* LaAl3(BO3)4 in R32, temperature: 600, mass of: Al, mass: 55.9: Boltzmann equation in r²SCAN+U, with Al's mass set to 55.9 coherence fraction κ_C/κ_L at 600 K (r2SCAN+U, BTE, one element's mass changed) 18.10 %, ratio of four-phonon to total scattering for heat-transporting modes at T = 600 K in an r2SCAN+U BTE calculation with the mass of one atomic species altered 16.7 %, phonon mean free path at 50% cumulative lattice thermal conductivity at 600 K (BTE, r2SCAN+U, one element's mass changed) 9.3 nm, lattice thermal conductivity along the a axis at 600 K from the Boltzmann transport equation using r²SCAN+U, with the mass of one element altered 4.35 W/(m·K), b-axis lattice thermal conductivity κ_l at T = 600 K from Boltzmann transport theory in r2SCAN+U, with one element assigned a different mass 4.35 W/(m·K), lattice thermal conductivity along the c axis at 600 K (BTE, r2SCAN+U, one element's mass altered) 3.97 W/(m·K)